Simulation summary

According to r2SCAN+rVV10, the reaction B-O + HCl → B-Cl + H-O of one molecule with one B-O bond in borosilicate glass with four B to 15 Si (modelled as Si30B8O72) (at one 1.36 Å bond picked as typical, with the attacked B bonded to 3 O, and the leaving O to 1 B and 1 Si at an angle of 149° to the bond, in the product) (remark: the glass is a bond-switching model; the attacked bond doesn't fully break) has a partial charge of the attacked boron from Bader analysis of 2.35 e, a partial charge (Bader) on the leaving O of -1.47 e, a Bader charge of the chlorine from the molecule of -0.73 e and an AIM charge on the hydrogen atom being transferred of 0.68 e.
At the r2SCAN+rVV10 level, the reaction B-N + CH3OH → B-OCH3 + H-N of one molecule with one B-N bond in H-containing amorphous SiBCN (8 at.% H, simulated as Si₂₈B₂₄N₅₄C₈H₁₀) (at one 1.46 Å bond picked for a low transition state, with the attacked B bonded to 2 N and 1 C, and the leaving N to 1 B and 2 Si at angles of 109° and 114° to the bond, in the product) (remark: the glass is a bond-switching model; the attacked bond doesn't fully break) shows a partial charge of the attacked boron from Bader analysis of 2.19 e, a partial charge (Bader) on the leaving N of -2.00 e, a Bader charge of the oxygen from the molecule of -1.37 e and an AIM charge on the hydrogen atom being transferred of 0.45 e.